{"formula": "Nb2Ga0.5Sn0.5C", "sg": "P63/mmc", "case": "random alloy", "xc": "r2SCAN", "mixing enthalpy [meV/atom]": -0.2, "Ω (regular solution model) [eV per shared site]": -0.004, "density ρ [g/cm3]": 8.00, "(V − V_Vegard)/V_Vegard [%]": -0.1}